Computed values

famatinite-type AsCu3Se4, Cr_As center, 1 in 4; DFT-PBEsol; density of states within about 0.4 eV of the Fermi level: 0.452 states/eV per atom; spin polarisation near the Fermi level: 7.61 %; net spin moment of the cell: 1.725 μB; largest spin moment on one atom: 2.046 μB
AgBa4Zn3 (No. 25), V_Ag^0 center, 32-atom cell; WC; density of states within about 0.4 eV of the Fermi level: 0.890 states/eV per atom
Ti2Sn3Se10 (P-1); DFT (LDA); density of states within about 0.4 eV of the Fermi level: 0.419 states/eV per atom
Sc4AsSe4 (I4/m); DFT (r2SCAN); density of states within about 0.4 eV of the Fermi level: 0.332 states/eV per atom; shear modulus (Hill average): 46.25 GPa; Young's modulus (Hill average): 112.8 GPa; elastic constant C11: 138.9 GPa; elastic constant C12: 21.92 GPa; elastic constant C13: 29.97 GPa
BaLa2Pt (No. 166); DFT (r2SCAN); density of states within about 0.4 eV of the Fermi level: 1.504 states/eV per atom
Au7Ca6Ga (No. 1), middle pair; hybrid DFT (HSE06); density of states within about 0.4 eV of the Fermi level: 0.400 states/eV per atom
Ba2GeIrPt (No. 129); DFT (r2SCAN); density of states within about 0.4 eV of the Fermi level: 0.393 states/eV per atom
Lu3Ni2Ru4Y3 (No. 139); vdW-DF2; density of states within about 0.4 eV of the Fermi level: 0.510 states/eV per atom
Al3Ir (No. 194), As_Ir center, 25% As; MS-PBEl; density of states within about 0.4 eV of the Fermi level: 0.251 states/eV per atom
Hf2NbO8Ti (No. 1), V_Hf^0 center (site 2 of 2), 36-atom cell; DFT-PBEsol; density of states within about 0.4 eV of the Fermi level: 0.041 states/eV per atom; spin polarisation near the Fermi level: -29.54 %; net spin moment of the cell: 1 μB; largest spin moment on one atom: 0.536 μB
AlPt9Ta2 (No. 123), V_Ta^0 center, 24-atom cell; WC; density of states within about 0.4 eV of the Fermi level: 0.465 states/eV per atom
Co2Ni6Pt (No. 12); DFT (LDA); density of states within about 0.4 eV of the Fermi level: 1.375 states/eV per atom; spin polarisation near the Fermi level: -59.24 %; largest spin moment on one atom: 1.685 μB
CuGeAsS (R3m); DFT (LDA); density of states within about 0.4 eV of the Fermi level: 0.122 states/eV per atom
Pt2Pd5 (C2/m), neutral Pt vacancy, 28-atom cell; DFT (r2SCAN); density of states within about 0.4 eV of the Fermi level: 1.586 states/eV per atom
monoclinic vanadium ditelluride; DFT (LDA); density of states within about 0.4 eV of the Fermi level: 0.705 states/eV per atom
Cr2MnO8W (No. 65); DFT (r2SCAN); density of states within about 0.4 eV of the Fermi level: 0.235 states/eV per atom; spin polarisation near the Fermi level: 97.43 %; largest spin moment on one atom: 3.136 μB
CsCl-type CoTi; DFT (r2SCAN); density of states within about 0.4 eV of the Fermi level: 0.635 states/eV per atom; spin polarisation near the Fermi level: 64.28 %; largest spin moment on one atom: 1.391 μB
AlB2-type titanium diboride (No. 191), Cr_Ti center, 12.5% Cr; TPSS; density of states within about 0.4 eV of the Fermi level: 0.238 states/eV per atom; spin polarisation near the Fermi level: 15.36 %; net spin moment of the cell: 1.126 μB; largest spin moment on one atom: 1.188 μB
Ge4La2PdRh (No. 6), V_Ge^0 center (site 2 of 4), 32-atom cell; hybrid DFT (HSE06); density of states within about 0.4 eV of the Fermi level: 0.386 states/eV per atom
Co3Nb4Rh (No. 42); HSE12s+SOC (remark: doubtful: the cells may be in different spin or electronic states, so their differences needn't come from the stated change); density of states within about 0.4 eV of the Fermi level: 0.694 states/eV per atom
Ga2SnTi5 (No. 69); DFT (r2SCAN); density of states within about 0.4 eV of the Fermi level: 1.168 states/eV per atom
TiCoAl5 (P4/mmm); hybrid DFT (HSE06); density of states within about 0.4 eV of the Fermi level: 0.283 states/eV per atom
Ca3Ir4Ge4 (I-43m), neutral Ge-on-Ir antisite, 33-atom cell; r2SCAN+SOC; density of states within about 0.4 eV of the Fermi level: 0.270 states/eV per atom
Ni12Si7Zr2 (No. 147), Ga_Si center (6-fold site), 1 in 14; rVV10 (remark: doubtful: the average over energy may be far from the value at the Fermi level itself, and can even change the other way); density of states within about 0.4 eV of the Fermi level: 0.537 states/eV per atom